First-principles data

## amorphous InGaZnO4 with a low mass density of 5.24 g cm⁻³, In atom (bonded to 5 O at 2.04 to 2.34 Å), defect-free, quenched sample 8
LAK on r2SCAN geometries results
remark: such values missed their lab check, which had only other elements; a learned potential made the glass
QCC C_Q for In-115: -322 MHz

## BN [F-43m], Sn on B's site at the intrinsic stacking fault on (111), charge +1
r2SCAN meta-GGA results
remark: not checked against measurements
dopant segregation energy at the site closest to the fault plane, taken from the side of the polar fault with the lower dopant energy, negative values meaning segregation is favored: -0.500 eV

## antiparallel bilayer of WS2 on MoS2 midway between AbA BaB and AbA CbC stacking, sites lettered from the bottom, anions in capitals, strained to a common lattice, doped by two symmetric gates, carriers at 300 K, atoms held fixed
r2SCAN+rVV10 results
remark: not checked against measurements
electronic free energy relative to AbA BaB stacking with 3×10¹³ electrons per cm²: 19.90 meV per unit cell

## gas-phase reaction SiMe3(CH2Ph) → SiMe3 + CH2Ph
r2SCAN-D4//PBE0-D3(BJ) results
bond dissociation enthalpy, ΔH_298: 301.2 kJ/mol

## AlHCl* → AlH* + Cl* on Al/Sc-terminated Al3Sc(111)
harmonic transition-state theory on r2SCAN+rVV10//rev-vdW-DF2 results
remark: the same calculation in rev-vdW-DF2 missed its lab check on barriers
log10(k_1/s⁻¹), forward step, T = 200 °C: 9.8
log10(k_1/s⁻¹), forward step, T = 300 °C: 10.3
log10(k_1/s⁻¹), forward step, T = 400 °C: 10.7
300 °C reverse rate constant per site at unit coverages, log10(k/s⁻¹): 10.3

## aqueous cleavage of the Si-O bond of Si(CH3)3-OSi(OH)3 (a cluster model of a silylated oxide or low-k film) by water (helped by F⁻), 3 further explicit waters, etchant at 1 mol/L, direct path with no adduct
LC-ωPBE-D3(BJ)/SMD//B3LYP-D4 results
remark: this method missed its lab check
Gibbs free energy barrier at 25 °C (largest rise from the reactants or any preceding minimum): 118.0 kJ/mol
base-10 logarithm of the per-bond Eyring rate in s⁻¹ at 25 °C and an etchant concentration of 1 mol L⁻¹: -7.9

## vacant O site in amorphous Ga–Zn oxide (Ga:Zn = 1:2), mean over sites
DD-PBE0 results
remark: a learned potential made the glass; may be too deep; leaves out levels buried in the valence band, so may be too shallow
filled Kohn-Sham defect level relative to the conduction band minimum, charge 0: -2.93 eV

## O vacancy with 2 neighboring O replaced by 2 N, near the a-Al2O3/a-InGaZn4O7 interface, 0.2 Å into the amorphous Al2O3 from interface 1
HISS results
remark: one site in one model; includes a wider rearrangement of the stack; the same calculation in HSE06 missed its lab check
E(+4/+3) − E_V, with E_V of amorphous InGaZn4O7: 1.33 eV
E(+3/+2) − E_V, with E_V of amorphous InGaZn4O7: 2.28 eV

## gas-phase reaction Al(CH3CH(CH2)CH3)2(acac) → Al(CH3CH(CH2)CH3)(acac)(CH3) + CH3CHCH2, acac: acetylacetonate
rev-vdW-DF2//PBE0-D3(BJ) results
remark: not checked against measurements
ΔH_298K of reaction: 74.1 kJ/mol

## hydrogen–bromine neutral-atom pair in isolation, lowest electronic state found, relative to the separate atoms
scalar-relativistic MP2 results
remark: not checked against measurements
E_int at R = 1.2 Å: -3.172 eV

## amorphous oxide with a metal composition of In:Ga:Zn = 1:3:6, O atom (bonded to 1 Ga and 3 Zn; 2.73 Å from the defect) at an O vacancy (charge +2; the missing O was bonded to 1 Ga and 3 Zn; nearest metals Zn at 1.9 Å, Zn at 2.4 Å, Ga at 2.8 Å, Zn at 3.0 Å and Zn at 3.1 Å)
HSE06 on r2SCAN geometries results
remark: such values missed their lab check; a learned potential made the glass
¹⁷O NMR quadrupolar coupling parameter C_Q: 4.93 MHz

## diamond cubic elemental silicon, N at a substitutional site, neutral, 1 unpaired electron, N relaxed off the site
PBEsol (partly with r2SCAN force constants) + T-matrix and Boltzmann transport results
remark: the same calculation in r2SCAN missed its lab check; leaves out scattering by the defect's spin or reorientation; from a small supercell, whose images affect the defect strongly; sensitive to a small gap between the defect's levels
defect concentration for a 10% reduction in lattice thermal conductivity at 300 K: 6.6e+18 cm^-3
defect concentration for a 50% reduction in lattice thermal conductivity at 300 K: 1.1e+20 cm^-3

## Cl on O's site in amorphous In-Ga-Zn oxide (In:Ga:Zn = 2:1:1), at an O site originally bonded to Ga at 1.86 Å, Ga at 1.88 Å, Zn at 2.10 Å, In at 2.14 Å
r2SCAN meta-GGA results
remark: a learned potential made the glass; not checked against measurements; one site in one model; in a larger cell the conduction band may take its electrons
trap depth E_c − E_t (1+/1-): -1.47 eV

## intermediate of the gas-phase ligand exchange Cu(Me-amd) + AlCl3 → CuCl + Al(Me-amd)Cl2, singlet, with both the old and the new bonds; Me-amd: N,N'-dimethylacetamidinate
PBE0-D3(BJ)//ωB97X-D3(BJ) results
remark: not checked against measurements
298 K enthalpy referenced to the isolated reactants: -302.0 kJ/mol

## amorphous indium gallium oxide with an atomic In:Ga ratio of 1:1, In atom (neighbours O at 2.09, 2.11, 2.11, 2.19 and 2.34 Å; nearest metal In at 3.05 Å; 2.17 Å from the defect) at an O vacancy (charge +1; the missing O was bonded to 2 In and 1 Ga; nearest metals Ga at 2.0 Å, In at 2.1 Å, In at 2.2 Å, Ga at 3.7 Å and In at 3.7 Å)
r2SCAN meta-GGA results
remark: not checked against measurements; a learned potential made the glass; this method's Ga and In couplings were 30 to 70% too small in two measured radicals; the isotropic part lacks core polarization; this form is never the stable one in HSE06
Fermi contact term for ¹¹⁵In: 523 MHz
¹¹⁵In HFCC (smallest-magnitude principal component): 503 MHz
middle eigenvalue of the In-115 hyperfine matrix (ordered by magnitude): 503 MHz
largest-magnitude eigenvalue of the In-115 hyperfine matrix: 565 MHz

## cleavage of iodine from surface-bound SiI3, with SiI2 and I both staying adsorbed, on C54-TiSi2(111) terminated by silicon
rev-vdW-DF2 results
remark: this method missed its lab check
activation energy from the adsorbed reactant: 0.08 eV

## gas-phase dissociative ionization e⁻ + Ta(NEt)F3 → TaF3⁺ + NEt + 2 e⁻
PBE0-D3(BJ)//ωB97X-D3(BJ) results
remark: not checked against measurements
thermochemical onset at 0 K: 13.89 eV

## Ti vacancy in amorphous TiN, mean over sites
RPBE on r2SCAN geometries results
remark: not checked against measurements; a learned potential made the glass; sites were chosen for an easy hop of the host's atom
energy of formation with respect to bulk Ti: 2.15 eV

## wurtzite aluminium nitride [P63mc, #186], Sr incorporated on the Al sublattice
r2SCAN meta-GGA results
number of unpaired electrons in the 0 charge state: 1
number of unpaired electrons in the -1 charge state: 0.0

## gaseous CuHCl, name: chlorohydridocopper
binary-encounter-Bethe (BEB) theory on Hartree-Fock orbitals with an ωB97M-V threshold results
remark: not checked against measurements; Hartree-Fock's electronic state may differ from DFT's
total electron-impact ionization cross section at 100 eV: 6.82 Å²
total electron-impact ionization cross section at 200 eV: 5.51 Å²
total electron-impact ionization cross section at 500 eV: 3.42 Å²
total electron-impact ionization cross section at 1000 eV: 2.16 Å²

## Mo(110) (clean surface), C atom (bonded to 3 H and C; one of 3 alike) of intact adsorbed GaEt3, coverage 0.89 per nm²
r2SCAN ΔSCF on r2SCAN+rVV10 geometries results
remark: its lab check passed, but had no case like this; at best metastable, as a reacted form is lower
C 1s BE (vs. E_F, one-point calibration to experiment): 284.63 eV

## Lu-doped wurtzite Al0.83Sc0.17N with Lu on 4.17% of cation sites, stress-free, one quasi-random Al38Sc8Lu2N48 cell
HSE06 hybrid DFT results
ε_⊥^S (static, E ⊥ c): 8.72
ε_33^S (static): 11.06

## gas-phase reaction GaH2F → GaH2 + F
a collision-limit estimate on ωB97M-V//PBE0-D3(BJ) results
remark: not checked against measurements
log10(k∞,max/s⁻¹) at 200 °C: -44.0
log10(k∞,max/s⁻¹) at 300 °C: -33.4
log10(k∞,max/s⁻¹) at 400 °C: -25.9

## amorphous indium zinc oxide with an atomic In:Zn ratio of 2:1, In atom (bonded to 5 O; 3.50 Å from the defect) (the higher in coupling of 2 such) at interstitial H (charge -1; as H on metal; nearest metals Zn at 1.6 Å, Zn at 1.7 Å, In at 3.0 Å, Zn at 3.3 Å and In at 3.4 Å)
r2SCAN meta-GGA results
remark: such values missed their lab check, which had only other elements; a learned potential made the glass; usually not the lowest form at this charge
QCC C_Q for In-115: 281 MHz
quadrupolar asymmetry parameter η_Q: 0.49

## the reaction Rh(acac)(CO)2* → Rh(acac)(CO)* + CO* on Rh(211), acac: acetylacetonate
rev-vdW-DF2 results
remark: this method missed its lab check
activation energy from the adsorbed reactant: 0.12 eV
transition-state energy relative to the gas-phase reactant: -4.00 eV

## gas-phase dissociation ZrF4(OH2)⁺ (in loosely held pieces) → ZrF3(OH2)⁺ + F
ωB97M-V//ωB97X-D3(BJ) results
remark: not checked against measurements; DFT may falsely share the charge between the ion's pieces
dissociation energy at 0 K: 1.16 eV

## gaseous SiClBr2I, name: dibromochloroiodosilane
ωB97M-V without VV10//ωB97X-D3(BJ) results
remark: not checked against measurements
orientationally averaged static electronic polarizability: 16.9 Å^3

## aqueous half-reaction [Mn(NH3)4(H2O)2]³⁺ + e⁻ ⇌ [Mn(NH3)4(H2O)2]²⁺
ωB97M-V/C-PCM//B3LYP-D4 with no outer waters and a literature proton hydration energy results
remark: the same calculation in ωB97M-V/SMD missed its lab check
standard electrode potential vs SHE: 1.63 V

## monolayer MoS2, with one top S in 16 missing, etch step Cl2(g) → Cl (held as an anion, near the surface but with no covalent bond to it) + Cl (on 3 Mo) (Cl2 breaking its Cl-Cl bond), 1.40 nm² cell
r2SCAN+rVV10 results
remark: its k-points omit Γ, so the gap may be too wide
slab HOMO energy vs. vacuum before the reaction step: -6.07 eV
lowest unoccupied level of the slab relative to the vacuum level before reaction: -4.85 eV

## gaseous IrMeCl, name: chloro(methyl)iridium
binary-encounter-Bethe (BEB) theory on Hartree-Fock orbitals with an ωB97M-V threshold results
remark: not checked against measurements; its ionization threshold is unsure; Hartree-Fock's electronic state may differ from DFT's; a ground state's spin is unsure
total electron-impact ionization cross section at 10 eV: 0.0904 Å²
total electron-impact ionization cross section at 12 eV: 0.584 Å²
total electron-impact ionization cross section at 15 eV: 2.03 Å²
total electron-impact ionization cross section at 20 eV: 4.82 Å²
total electron-impact ionization cross section at 30 eV: 8.52 Å²
total electron-impact ionization cross section at 50 eV: 11.5 Å²

## gas-phase ion-pair formation e⁻ + HfCp2Me2 → HfCpMe2⁺ + Cp⁻ + e⁻
PBE0-D3(BJ)//ωB97X-D3(BJ) results
remark: not checked against measurements
thermochemical onset at 0 K: 8.52 eV

## HfSe2 monolayer supported on a polar α-In2Se3-like In2S3 monolayer, 1×1 on 1×1 cells, the polar layer strained to fit, the polar layer's dipole towards HfSe2, which lies on its fourfold side
HSE06 on r2SCAN+rVV10 geometries results
remark: not checked against measurements
calculated E_g: 1.0 eV